* molybdenum disulfide, tungsten dopant on a molybdenum site (W_{Mo}) in a sheet, site fraction 1/12: PBE ionization energy 5.93 eV
* MgBrI, Te substituting for I in a sheet, 1 in 12: SevenNet-0 (machine-learned potential) ΔE_sub 1.44 eV
* gallium bismuthide (P4/nmm), (001)-oriented surface, slab thickness = 18.8 Å: PBE (remark: doubtful) mean density of states in a window of roughly ±0.2 eV centred on E_F 0.300 states/eV per atom
* NbW3Se8 (Pmm2): LDA mean density of states in a window of roughly ±0.4 eV centred on E_F 0.257 states/eV per atom
* Cs2O (R-3m), neutral Cs vacancy, 36-atom cell: r2SCAN total magnetic moment per cell 1 Bohr magnetons, largest on-site spin moment 0.199 Bohr magnetons
* SnGeSb2Te5 (Cm), (010)-oriented surface, slab thickness = 12.2 Å: PBEsol conduction band minimum below the vacuum level 4.08 eV
* Ga6P5As (Pmm2), neutral As-on-P antisite (site 2 of 3), 24-atom cell, from the pure elements: SevenNet-l3i5 (machine-learned potential) formation enthalpy 0.15 eV
* Sr2ZrTiO6 (I4/m), neutral vacant strontium site (Va_{Sr}), calculated in a cell of 40 atoms: r²SCAN+D3(BJ) largest on-site spin moment 0.110 Bohr magnetons
* CdZn5O6 (Pmm2), Ni substituting for Zn (site 1 of 3), 1 in 10: vdW-DF-cx (remark: doubtful: it includes the strain energy of another functional's geometry) ΔE_sub 2.47 eV
* CoNiCu4 (R-3m), platinum dopant on a nickel site (Pt_{Ni}), site fraction 1/4: PBEsol a-axis lattice constant 3.861 Å, lattice parameter c 18.79 Å, mean dopant-site bond length (CN = 8) 2.465 Å, volumetric strain based on volume per atom 2.411 %
* Ti2NbN3 (I4/mmm), (110)-oriented surface, slab thickness = 8.6 Å: PBEsol surface energy per unit area 1.42 J/m^2
* LiAlO2 (P41212), (001) surface, 6.3 Å film: PBEsol conduction band minimum below the vacuum level 2.53 eV
* BiSbTe3 (P2_1/m), ultrathin sheet, layer number N = 1: PBE+D3(BJ) cleaving energy 0.45 J/m^2
* SnGeO4 (P2_1/c), (001)-oriented surface, slab thickness = 7.4 Å: PBE+D3(BJ) conduction band minimum below the vacuum level 6.42 eV
* CaMnSn (P4/nmm), (100)-oriented surface, slab thickness = 6.7 Å: r2SCAN (remark: not the ground state) net spin moment 1.30 μ_B/atom
* Sn2Ge5Si5 (Pm), neutral interstitial hydrogen (H_{i}), calculated in a cell of 24 atoms: PBEsol calculated E_LUMO − E_HOMO 0.000 eV